compound & symmetry & method & remark & energy of mixing from FeCo2AlC and FeCo2GaC in the P4/mmm structure [meV/atom] \\
\hline
GaAlCo$_{4}$Fe$_{2}$C$_{2}$ & I4/mmm, No. 139 & MACE-MPA-0 (machine-learned potential) & doubtful: the cell and its end members may not have kept one structure & 1.978 \\